crystal & system & method & remark & O-H stretching vibration wavenumber without anharmonic correction [cm^-1] & interatomic distance of the O–H bond [Å] & QTAIM charge of H [e] \\
\hline
H_i defect in amorphous In-Ga-Zn oxide, cation ratio In:Ga:Zn = 1:4:1 & total charge +1, hydroxyl O with neighbours Ga (1.85 Å) and In (2.22 Å), 2.33 Å between H and the next O & r2SCAN meta-GGA & a learned potential made the glass; this method's wavenumbers just missed their lab check & 3692 & 0.969 & 0.61 \\
H_i defect in amorphous In-Ga-Zn oxide, cation ratio In:Ga:Zn = 10:1:1 & charge state q = -1, hydroxyl with r(O–Ga) = 1.94 Å, r(O–In) = 2.31, 2.52 Å and r(H···O) = 1.71 Å to the next O & r2SCAN meta-GGA & a learned potential made the glass; this method's wavenumbers just missed their lab check & 3172 & 0.992 & 0.61 \\
hydrogen interstitial (H_i) in amorphous In-Ga oxide with In:Ga = 1:1 & charge state q = -1, hydroxyl with r(O–In) = 2.31, 2.35 Å and r(H···O) = 2.47 Å to the next O & r2SCAN meta-GGA & a learned potential made the glass; this method's wavenumbers just missed their lab check & 3701 & 0.969 & 0.56 \\
hydrogen interstitial (H_i) in amorphous Ga-Zn oxide with Ga:Zn = 1:2 & +1 charge, hydroxyl H on an O linked to Zn at 1.97, 2.07, 2.08 Å, next O at 2.33 Å from H & r2SCAN meta-GGA & a learned potential made the glass; this method's wavenumbers just missed their lab check & 3626 & 0.973 & 0.59 \\
interstitial H in a-InGaZnO$_4$ cooled at a rate of 3 K ps⁻¹ & total charge -1, hydroxyl O with neighbours Ga (1.83 Å) and Zn (1.97 Å), 1.65 Å between H and the next O & r2SCAN meta-GGA & a learned potential made the glass; this method's wavenumbers just missed their lab check & 2969 & 1.002 & 0.63 \\
H_i defect in amorphous In-Ga-Zn oxide, cation ratio In:Ga:Zn = 3:2:1 & -1 charge, hydroxyl H on an O linked to In at 2.21, 2.22, 2.55 Å, next O at 2.38 Å from H & r2SCAN meta-GGA & a learned potential made the glass; this method's wavenumbers just missed their lab check & 3681 & 0.969 & 0.55 \\
hydrogen interstitial (H_i) in amorphous In-Ga oxide with In:Ga = 2:1 & -1 charge, hydroxyl H on an O linked to In at 2.09, 2.35, 2.53 Å, next O at 1.72 Å from H & r2SCAN meta-GGA & a learned potential made the glass; this method's wavenumbers just missed their lab check & 3487 & 0.974 & 0.58 \\
interstitial H in amorphous In-Ga-Sn-Zn oxide (In:Ga:Sn:Zn = 2:1:1:2) & total charge +1, hydroxyl O with neighbours Ga (1.94 Å) and In (2.16 Å), 1.83 Å between H and the next O & r2SCAN meta-GGA & a learned potential made the glass; this method's wavenumbers just missed their lab check & 3522 & 0.974 & 0.60 \\
H_i defect in amorphous In-Ga-Zn oxide, cation ratio In:Ga:Zn = 1:2:1 & q = -1, hydroxyl, d(O–Ga) = 1.87 Å, d(O–Zn) = 2.28 Å, d(O–In) = 2.41 Å, d(H···O) = 2.03 Å to the next O & r2SCAN meta-GGA & a learned potential made the glass; this method's wavenumbers just missed their lab check & 3587 & 0.973 & 0.58 \\
H_i defect in amorphous In-Ga-Zn oxide, cation ratio In:Ga:Zn = 2:1:3 & q = +1, hydroxyl, d(O–Ga) = 2.04 Å, d(O–Zn) = 2.17 Å, d(O–In) = 2.36 Å, d(H···O) = 2.11 Å to the next O & r2SCAN meta-GGA & a learned potential made the glass; this method's wavenumbers just missed their lab check & 3599 & 0.972 & 0.58 \\
hydrogen interstitial in a-In$_2$O$_3$ & +1 charge, hydroxyl H on an O linked to In at 2.20, 2.21, 2.62 Å, next O at 1.71 Å from H & r2SCAN meta-GGA & a learned potential made the glass; this method's wavenumbers just missed their lab check & 3140 & 0.995 & 0.61 \\
hydrogen interstitial (H_i) in amorphous Ga-Zn oxide with Ga:Zn = 2:1 & charge state q = -1, hydroxyl with r(O–Ga) = 1.85, 1.90 Å and r(H···O) = 1.71 Å to the next O & r2SCAN meta-GGA & a learned potential made the glass; this method's wavenumbers just missed their lab check & 3097 & 0.996 & 0.64 \\